First-principles data

crystal  symmetry  case  functional  remark  result
rhombohedral Ag<sub>3</sub>AsO<sub>4</sub>  R3c  -  r²SCAN  doubtful: two programs disagree under PBEsol  average distance d<sub>avg</sub> from As to the 4 nearest atoms 1.711 Å
monoclinic Mg<sub>2</sub>Zn<sub>4</sub>SeS<sub>4</sub>Te  Cm  -  MACE-MPA-0 (machine-learned potential)  -  heat of formation -0.9 eV atom⁻¹
tetragonal ordered InP<sub>0.8</sub>Sb<sub>0.2</sub>  I-4  -  MACE-MPA-0 (machine-learned potential)  -  G<sub>Hill</sub> 25.32 GPa; Hill-averaged Young's modulus 66.80 GPa; stiffness matrix element C11 89.40 GPa; stiffness matrix element C12 43.97 GPa; stiffness matrix element C13 51.07 GPa; stiffness matrix element C33 82.73 GPa
tetragonal CuBS<sub>2</sub>  I-42d  Se<sub>B</sub>, 1 in 10  r²SCAN  doubtful: a label or description may not fit the structure that was computed  mean dopant-site bond length (CN = 4) 2.473 Å